Calculated properties

According to HSE12s+SOC, ordered ZrSe₁.₂Te₀.₈ [P3̄m1] (biaxially strained by +1% in the (0001) plane, cell otherwise fixed) has an average DOS within approximately ±0.4 eV of the Fermi level of 0.195 states/eV per atom.